Simulation summary

formula & symmetry & method & shear modulus [GPa] & Young's modulus [GPa] \\
\hline
Th2Al2C3 & Pnnm & PBEsol & 109 & 263 \\
Dy5Ru2Bi & I4/mcm & r2SCAN & 23 & 61 \\
1T-RhTe2 & P-3m1 & r2SCAN+D4 & 20 & 55 \\
Y2SiTe & R-3m & r2SCAN & 42 & 102 \\
Ca3YPd4 & P4/mmm & r2SCAN & 28 & 74 \\
Ag2GeTeS2 & Cc & r2SCAN+rVV10 & 12 & 34 \\
HoIn2 & Cmmm & r2SCAN & 40 & 99 \\
Y2AlGe3 & Pnma & r2SCAN & 44 & 110 \\
Sc3GeN & P4/mbm & PBEsol & 77 & 191 \\
Zr6FeTe2 & P-62m & r2SCAN & 60 & 153 \\
PtSeS & P3m1 & r2SCAN+rVV10 & 34 & 82 \\
AgSbS & Pnma & r2SCAN+rVV10 & 10 & 28 \\
alpha-zinc orthovanadate & - & r2SCAN+rVV10 & 55 & 145 \\
Hg2Sn2Sb3P & C2 & r2SCAN+rVV10 & 22 & 56 \\
Zr3GeC & Cmcm & r2SCAN & 96 & 237 \\
CsCuO2 & Cmcm & r2SCAN+U & 13 & 34 \\
BaAg8Al4 & I4/mmm & r2SCAN & 23 & 64 \\
BaRuB & P4/nmm & r2SCAN & 17 & 43 \\
Ge5Te6 & C2/m & r2SCAN & 17 & 42 \\
Ga4GeBi2Te & I-42m & r2SCAN+rVV10 & 28 & 72 \\
YCu2Si2 & I4/mmm & r2SCAN+rVV10 & 82 & 203 \\
Co4H & P-3m1 & r2SCAN & 102 & 264 \\
HgCd2Te2Se & Cmc2_1 & r2SCAN+rVV10 & 13 & 36 \\
B20 cobalt monosilicide & P2_13 & r2SCAN+rVV10 & 135 & 344 \\